Computed values

According to r²SCAN, a complex of a substitutional Ca impurity at the Al site and a substitutional Zr impurity at the Al site in 2H-aluminum nitride (charge state 0) (remark: such values missed their lab check, which had only other elements) has an initial-state Al 2p core-level binding energy shift relative to the pristine crystal for an atom 3.8 Å from the defect center of 0.35 eV, an initial-state Al 2p core-level binding energy shift relative to the pristine crystal for an atom 4.0 Å from the defect center of -0.18 eV, an initial-state Al 2p core-level binding energy shift relative to the pristine crystal for an atom 4.2 Å from the defect center of -0.29 eV, a mean initial-state Al 2p binding energy shift of 2 atoms at 4.5 Å from the defect centre, relative to the pristine crystal of 0.24 eV, a mean initial-state Al 2p binding energy shift of 2 atoms at 4.6 Å from the defect centre, relative to the pristine crystal of -0.21 eV and an initial-state Al 2p core-level binding energy shift relative to the pristine crystal for an atom 6.2 Å from the defect center of 0.40 eV. At the r²SCAN level, CoAl [Pm-3m] (in biaxial tension in (110), equal strains in the plane, free along its normal) (remark: run without spin, though a magnetic state lies lower at the highest stress) shows a minimum Co–Al distance at maximum stress among atoms that are neighbors in the unstrained crystal of 2.43 angstrom and a max. Co-Al interatomic distance at max. stress (zero-strain neighbor list) of 2.76 angstrom. According to r²SCAN, the 180° domain wall parallel to (10-10) in CuBr (wurtzite, P6_3mc) (IDB*, zigzag orientation, biaxial strain ε = -3% in the plane normal to [0001]) (remark: not checked against measurements; the functionals may have ended in unlike forms of the wall; a lower form on the path isn't counted) has an areal energy density of the domain wall of -47.1 mJ/m². According to HSE06 on r2SCAN+rVV10 geometries, Ruddlesden-Popper Ca4Zr3O10 ((001) film at +2% biaxial strain, space group Pc) (remark: not checked against measurements; the Ruddlesden-Popper cell can't hold tilts that may lower it) has a calculated energy band gap of 5.49 eV. At the rev-vdW-DF2 level, PF3 adsorbed on Rh(111) precovered with 6.0 P per nm² (1.01 nm² cell) shows a net charge of the adsorbed species by Bader analysis of 0.04 e, a ΔWF on adsorption of 0.07 eV and a highest adsorbate normal-mode frequency (harmonic approximation) of 808 cm⁻¹. According to rev-vdW-DF2, SiH3 adsorbed on Ni/Si-terminated NiSi(111) precovered with 1.7 CH2CHCH2 per nm² (1.16 nm² cell) has a net charge of the adsorbed species by Bader analysis of -0.03 e, a ΔWF on adsorption of 0.10 eV and a highest adsorbate normal-mode frequency (harmonic approximation) of 2128 cm⁻¹. According to harmonic transition-state theory on RPBE//rev-vdW-DF2, the reaction I2* → 2 I* on Ru/Si-terminated CsCl-type RuSi(110) (remark: no saddle, as the path falls straight to the products; a reactant or product has no intact minimum) has a log10 of the reverse rate constant in s⁻¹ at 300 °C, per site at unit coverages of -1.5. At the r²SCAN level, interstitial Ta diffusion in cubic yttria (path: the lowest for long-range travel, charge +2) (remark: a change of spin could lower the barrier; the supercell may bias an open shell's anisotropy; not checked against measurements) shows a dE_m/dε for in-plane biaxial strain, (001) plane (ε > 0 in tension, min. over orientations) of -200 meV/%, a biaxial strain sensitivity of the activation energy for migration, (001) plane, tension positive, signed maximum over orientations of 134 meV/%, a (∂Em/∂ε)_min over orientations, uniaxial stress along [110], tension positive of -182 meV/% and a maximum strain derivative of the migration barrier over orientations, uniaxial stress along [110] (tensile strain positive) of 94 meV/%. According to GGA-PBEsol, the band of the bend of OH bonded to two Hf (the 2nd highest in wavenumber of 5 such; one mode per cell) at the reacting site before the step O-HfCl3* + H2O → O-HfCl2(OH)* + HCl (earlier: HfCl4 binds at O-H and loses Cl as HCl) on amorphous HfO₂ slab bearing 6.7 OH per square nanometer of surface (A_cell = 1.2 nm²) (remark: not checked against measurements; one small patch, and a learned potential made the glass) has a surface-normal component of the infrared intensity per cell of 0.3 km/mol. At the TASK on r2SCAN geometries level, InGaZnO4 (R3m) with W on 6.25% of the Ga sites (7.7×10²⁰ cm⁻³) (crystal with Ga and Zn in separate layers, periodic array of neutral dopants, at the undoped r2SCAN lattice, site symmetry 3m, no spin-orbit coupling) (remark: not checked against measurements; another form is close in energy, and other methods may prefer it) shows a tungsten character of the conduction band edge of 0.7 % and a CBM exchange splitting ΔEex (minority − majority) of 0.035 eV. At the r²SCAN level, a substitutional Sr impurity at the Al site in ordered In₀.₁₂₅Al₀.₈₇₅N [Cm, #8] (alloy with ordered site occupancy, 2a crystallographic site with 4 adjacent nitrogen atoms, 1.91 Å away on average) shows a closest strontium–nitrogen distance, charge state 0 of 2.33 angstrom, a Sr off-site displacement, q = 0 of 0.13 angstrom, a closest strontium–nitrogen distance, charge state -1 of 2.33 angstrom and a Sr off-site displacement, q = -1 of 0.07 angstrom. At the r²SCAN level, tantalum substituted for aluminum at the coincidence-site-lattice (CSL) interface of NiAl(110) and Ru(0001) (one impurity atom per 0.93 nm², near-coincidence match of 8:15 surface cells, in-plane rotation 30°, misfit accommodated by straining the ruthenium -0.2% and -2.2%) (remark: not checked against measurements; an idealized interface, with no sites tried inside the Ru) shows a segregation energy at the most stable site, relative to a substitutional site in bulk NiAl (negative = favorable segregation) of -0.55 eV. At the G0W0@ωB97X-D3(BJ)//ωB97X-D3(BJ) level, gaseous SiHClI2 (name: chlorodiiodosilane) shows an ionization energy of occupied level 1, counted from the highest, degenerate levels grouped of 9.9 eV, an ionization energy of occupied level 2, counted from the highest, degenerate levels grouped of 10.3 eV, an ionization energy of occupied level 3, counted from the highest, degenerate levels grouped of 10.7 eV, an ionization energy of occupied level 4, counted from the highest, degenerate levels grouped of 11.7 eV, an ionization energy of occupied level 5, counted from the highest, degenerate levels grouped of 12.1 eV and an ionization energy of occupied level 6, counted from the highest, degenerate levels grouped of 13.5 eV. According to rev-vdW-DF2, SiH₂Cl₂ on the bare ruthenium (10-10) surface (coverage 1.09 per nm², reacted: split into SiH (on Ru), H (on Ru) and 2 × Cl (on Ru), 1 Si-H and 2 Si-Cl bonds opened) (remark: the same calculation in r2SCAN+rVV10 missed its lab check; other products may be lower) has an energy of reactive adsorption from the gas phase, negative for exothermic adsorption of -4.53 eV. According to PBEsol on r2SCAN geometries, substitutional Ta on the Zr site in amorphous Zr₄₁Si₁₁N₄₈ (site average) (remark: not checked against measurements; a learned potential made the glass; the electronic state varies in some hops; sites were chosen for an easy hop of the host's atom) has a jump barrier into an adjacent zirconium vacancy of 2.33 eV and an activation energy of the vacancy hop relative to that of Zr itself (difference in barriers minus vacancy binding) of 0.32 eV. At the r2SCAN+rVV10 level, an O vacancy near the interface between amorphous Al₂O₃ and monolayer WSe₂, Al₂O₃ on top (2.1 Å into the amorphous Al2O3 from interface 1, total charge +1, reaction: H in the O vacancy → the vacancy + H on a nearby anion) (remark: one path at one site in one model; may include a change elsewhere in the stack; an end point may not be fully relaxed; the end is hardly a minimum; the path dips below its start; the reactants have a lower arrangement; only H's modes are counted, with one too many at the saddle; not checked against measurements) shows a forward-barrier shift from zero-point motion with hydrogen of 0.053 eV, a ZPE correction to the forward barrier (D) of 0.037 eV, a ZPE correction to the reverse activation energy (H) of -0.052 eV, a zero-point energy correction to the reverse barrier for deuterium of -0.037 eV, a ZPE correction to the reaction energy (H) of 0.105 eV and a zero-point energy correction to the reaction energy, with deuterium of 0.074 eV.